Calculated properties

According to vdW-DF3-opt1, a slab cut parallel to the (110) plane of intermetallic Ti2NbRu3 (around 9 Å thick, {110} surface in the parent cubic setting) has a D(E) averaged from about 0.2 eV below to about 0.2 eV above EF of 0.708 states/eV per atom.
According to HSE12, the point defect V_N^{0} (next to 3 Hf and 3 Zr) in Hf3ZrC3N [Cm] (48-atom simulation cell) has a D(E) averaged from about 0.4 eV below to about 0.4 eV above EF of 0.126 states/eV per atom.
According to r2SCAN, intermetallic Sc4Rh2CoPd (10-10) [R-3m] (6.5 Å thick layer) has a work function of 3.3 eV.
At the LDA level, SrLaAsS [R3m] shows a theoretical max. energy gap near EF of 0.641 eV and a theoretical occupied-unoccupied gap of 0.641 eV.
At the r2SCAN level, intermetallic Fe3Pt2 (001) [I4/mmm] (9.2 Å thick layer) shows a work function of 4.4 eV.
According to PBEsol+DMFT, the point defect V_Ge^{0} in magnesium iron rhodium germanide Mg2FeRh4Ge [P4/mmm] (32-atom simulation cell) has a maximum long-time d-shell magnetic moment in the paramagnetic phase of 2.966 Bohr magnetons and a max. instantaneous d moment of 3.098 Bohr magnetons.
According to MS1, the point defect V_Zr^{0} in hafnium zirconium nitride Hf6Zr2N [Fm-3m] (36-atom simulation cell) has a D(E) averaged from about 0.4 eV below to about 0.4 eV above EF of 1.002 states/eV per atom.
At the r²SCAN+rVV10 level, the point defect V_Se^{0} (next to 1 La, 2 Sc and 3 Tl) in lanthanum scandium thallium selenide LaScTl2Se4 [P2/m] (32-atom supercell, referenced to the pure elements) shows an energy of formation of 3.9 eV.
At the r2SCAN level, the strontium gold zinc silicide Sr2Au4ZnSi3 [C222] shows a D(E) averaged from about 0.4 eV below to about 0.4 eV above EF of 0.369 states/eV per atom.
At the PBEsol level, the yttrium scandium indium nitride YSc2InN4 [Imma] (remark: without LO-TO splitting) shows a highest optical phonon frequency at Γ of 611 cm^-1.
According to r2SCAN, the point defect Ba_La (18-fold site) in lanthanum copper manganese arsenide La2Cu9Mn3As7 [P-6] (1 of 4 replaced) (remark: not the ground state) has a D(E) averaged from about 0.4 eV below to about 0.4 eV above EF of 0.219 states/eV per atom, a spin polarisation of the electronic states near the Fermi level of 15.43 %, a net spin magnetization integrated over the cell of 27.63 Bohr magnetons and a largest single-site spin moment (m_max) of 4.098 Bohr magnetons.
At the PBEsol level, BaN3Cl (010) [P2_1/m] (8.9 Å thick layer) shows a theoretical min. direct gap of 4.079 eV.
According to PBEsol, the uranium chromium oxide UCrO4 [P2_1/c] has a largest single-site spin moment (m_max) of 2.237 Bohr magnetons.
At the PET-MAD-S 1.6 (machine-learned potential) level, intermetallic ScZr4Cu (110) [P4/mmm] (8.9 Å thick layer) shows a surface energy per unit area of 1.6 J m⁻².
At the DD-r²SCANH level, the point defect Sn_Nb in NbOBrI2 [C2] (dopant: Sn, 16.7%) (remark: doubtful: differences from other cells or methods may come from unequal k-meshes, smearings or other settings) shows a theoretical max. energy gap near EF of 1.357 eV.
At the r²SCAN+SOC level, TiSiNbGe3 (100) [C2] (6.4 Å thick layer) shows a D(E) averaged from about 0.2 eV below to about 0.2 eV above EF of 0.503 states/eV per atom.
According to PET-OMat-S (machine-learned potential), intermetallic Mn4Al3 (101) [I4/mmm] (8.4 Å thick layer) has a surface energy per unit area of 2.3 J m⁻².
At the HSEsol level, a (111)-oriented surface of nickel arsenide Ni2As [Fm-3m] (12.5 Å thick layer) shows a work function of 4.8 eV.
According to r2SCAN, the point defect V_P^{0} in scandium platinum phosphide ScPt5P [P4/mmm] (28-atom simulation cell) has a D(E) averaged from about 0.4 eV below to about 0.4 eV above EF of 0.453 states/eV per atom.
At the HSE06 level, the (100) surface of LaSc2Al2 [P4/mbm] (8.5 Å film) shows a D(E) averaged from about 0.2 eV below to about 0.2 eV above EF of 0.765 states/eV per atom.
At the HSE06 level, Ge2Si3 (100) [C2/c] (H-passivated thin film, t = 8.7 Å) shows a theoretical band gap of 2.2 eV.
At the TM level, a 2D slab of hafnium tin sulfide Hf2SnS6 [P-31m] (1 monolayer) (remark: doubtful: it includes the strain energy of another functional's geometry) shows an E_f of -1.2 eV per atom.
At the PET-MAD-S 1.6+D3(BJ) (machine-learned potential) level, a 2D slab of Hf3S2Se2Te2 [C2] (1 monolayer) shows a cleaving energy of 0.3 J m⁻².
At the HISS level, intermetallic CoIn (10-11) [P6/mmm] (10.4 Å thick layer) shows a magnetization M of 0.9 μB per atom.